{"compound": "GaInS2", "space_group": "No. 156", "method": "MACE-MPA-0+D3(BJ) (machine-learned potential)", "ΔHf [eV/atom]": -0.64}